Calculated properties

r2SCAN meta-GGA run on In2BiS (R-3m) (remark: doubtful: it relaxed to a cell whose proportions differ from the given one's by over 8%) finished: Debye temperature from elastic wave velocities = 160.9 K
r2SCAN meta-GGA run on Y2Co2RhSi (C2/m) finished: Debye temperature from elastic wave velocities = 354.3 K